Computed values

At the r2SCAN+rVV10 level, charge-compensated Nd-doped tetragonal HfO2 (P42/nmc) with Nd on 6.25% of cation sites and vacancies on 1.56% of O sites (Hf30Nd2O63 SQS supercell, one configuration, matched to the polar phase's (111) plane at 0% biaxial strain, own lowest-energy orientation) (remark: the tetragonal cell is distorted, and is tetragonal only on average) shows an average bond length lav of Nd of 2.408 Å.